First-principles data

| crystal | symmetry | theory | real dielectric function ε<sub>1</sub>(633 nm) | optical dielectric constant (imaginary part, 633 nm) |
|---|---|---|---|---|
| La<sub>2</sub>AgBi | #123 | r2SCAN+rVV10 | 2.1 | 13 |
| Ta2Co2Zn | P4/mbm | r²SCAN | 11 | 23 |
| YNbNi | Pmmn | r²SCAN | -5.2 | 23 |
| TaVW<sub>6</sub> | #123 | r²SCAN | -1.7 | 24 |
| Ti4CoPd3 | P4/mmm | r²SCAN | -3.0 | 15 |
| MgAg<sub>4</sub>Sb | #12 | r²SCAN | -16 | 21 |
| Nd2Tl | P63/mmc | r²SCAN | 2.6 | 18 |
| SrMg<sub>9</sub>Cu<sub>3</sub> | #12 | r²SCAN | -19 | 14 |
| Na<sub>3</sub>PdAs<sub>3</sub> | #12 | r²SCAN | 5.1 | 5.4 |
| Ba<sub>4</sub>CuAu<sub>3</sub> | #25 | r²SCAN | -4.9 | 7.7 |
| TiVAl<sub>2</sub> | #123 | r²SCAN | 2.0 | 21 |
| Ba<sub>2</sub>Mg<sub>6</sub>Al | #12 | r²SCAN | -10 | 17 |
| Sc<sub>8</sub>Ru<sub>2</sub>Pd | #44 | r²SCAN | 4.0 | 19 |
| Cs2NaCdF6 | Fm-3m | r²SCAN | 3.7 | 5.4 |
| NbPdB | Cmcm | r²SCAN | 7.1 | 27 |
| Pd<sub>2</sub>PtZn<sub>2</sub> | #65 | r²SCAN | -6.4 | 16 |
| MgPd3Ag | C2/c | r²SCAN | -6.4 | 17 |
| In<sub>2</sub>Ga<sub>4</sub>Bi | #10 | r²SCAN | -43 | 27 |
| In<sub>3</sub>SnBi | #12 | r2SCAN+rVV10 | -35 | 22 |
| Ni<sub>2</sub>HfGe | #63 | r²SCAN | 3.8 | 22 |
| NiRhTe<sub>4</sub> | #10 | r2SCAN+rVV10 | -5.6 | 24 |
| SrCa<sub>3</sub>Ir | #12 | r²SCAN | -4.9 | 7.6 |
| ErCoIn5 | P4/mmm | r²SCAN | 10 | 36 |
| NbMoRhPt | Pmmm | r²SCAN | 4.0 | 40 |